compound & symmetry & system & functional & remark & E_f [eV] \\
\hline
ordered Hf0.75Zr0.25N & P-6m2 & neutral V_Hf (site 2 of 2), 32-atom cell, chemical potentials of the pure elements & DFT (PBEsol) & - & 4.3 \\
AgRhF4 & P2_1/c & neutral Ag_Rh, 24-atom cell, chemical potentials of the pure elements & r²SCAN+D3(BJ)-ATM & - & 1.5 \\
Y3Co2Al9 & C2/m & neutral Al_Y (12-fold site), 28-atom cell, chemical potentials of the pure elements & r2SCAN meta-GGA & - & 2.9 \\
Ti4NbCN4 & I4/mmm & neutral Ti_Nb, 50-atom cell, chemical potentials of the pure elements & MACE-MPA-0 (machine-learned potential) & - & -0.9 \\
Sr2Pd4As3 & C2 & neutral B_i, 36-atom cell, chemical potentials of the pure elements & PET-MAD-S 1.6 (machine-learned potential) & - & 0.6 \\
Hf3Rh3Ni2B & P-62m & neutral B-on-Ni antisite, 27-atom cell, from the pure elements & HSE06 hybrid DFT & doubtful: it includes the strain energy of another functional's geometry & 0.8 \\
anti-K2NiF4-type K4OBr2 & - & neutral V_O, 35-atom cell, chemical potentials of the pure elements & MACE-MPA-0+D3(BJ) (machine-learned potential) & - & 4.8 \\
AgCuHgGeTe4 & I-4 & neutral Ge-on-Ag antisite, 32-atom cell, from the pure elements & DFT-LDA & doubtful: it includes the strain energy of another functional's geometry & 0.9 \\
TaMoS3Se & R3m & neutral Se-on-S antisite (site 2 of 3), 24-atom cell, from the pure elements & r2SCAN meta-GGA & doubtful: it includes the strain energy of another functional's geometry & 0.5 \\
CuZnCr4S8 & F222 & neutral S interstitial, 28-atom cell, from the pure elements & r2SCAN meta-GGA & - & 2.1 \\
Y2PtSi3 & Fmmm & neutral Y vacancy (next to 4 Pt and 8 Si), 24-atom cell, from the pure elements & r²SCAN+SOC & doubtful: it includes the strain energy of another functional's geometry & 4.4 \\
Cs2SnCl6 & P-3m1 & neutral Cs interstitial, 27-atom cell, from the pure elements & vdW-DF2 & doubtful: it includes the strain energy of another functional's geometry & -1.5 \\
BeO & Pm-3n & neutral O_i, supercell of 48 atoms, under oxygen-rich conditions & LAK & doubtful: it includes the strain energy of another functional's geometry & 1.9 \\
Ba2SrIn2As4 & P-1 & neutral Ba vacancy, 36-atom cell, from the pure elements & rev-vdW-DF2 & doubtful: it includes the strain energy of another functional's geometry & 3.7 \\
Cd5HgS3Se3 & Cm & neutral Se vacancy (site 3 of 3), 36-atom cell, from the pure elements & r2SCAN meta-GGA & - & 3.0 \\
Ca3Sn & P6_3/m & neutral V_Sn, supercell of 24 atoms, under calcium-rich conditions & r²SCAN+D3(BJ)-ATM+SOC & doubtful: it includes the strain energy of another functional's geometry & 1.4 \\